DFT results

Formula, Space group, System, Functional, Remark, Harmonic average of the effective mass of holes over crystal directions [m_0], measured
ZrSn4S8Se2, P3m1, +1% biaxial strain in the (0001) plane, PBE+D3(BJ), doubtful, 0.720, -
Ba2BiTaO6, Pmm2, uniaxial [001] strain of +1%, GLLB-SC, doubtful, 1.237, -
ZrSi3O8, P-4m2, -, DFT (PBEsol), doubtful, 1.849, -
TiO2, P3221, on the lattice of SnO2, DFT (PBEsol), -, 2.017, "unstrained TiO2 (anatase, I41/amd): hole mass = 0.8 m_e"